DFT results

Compound, Symmetry, Case, expt., Method, Result
AlGaCu₂O₄, "R3̄m, #166", N_O defect, -, the study of a defect in HSE06 (with r2SCAN's lattice and size correction), "HSE06 acceptor ionisation energy of the defect, measured from the top of the valence band 0.55 eV; HSE06 depth of the defect's deepest level from the nearer band edge 0.55 eV"
CuInTe2, I-42d, -, electronic permittivity = 9.3, r2SCAN, electronic part of the relative permittivity at the r²SCAN level 11.76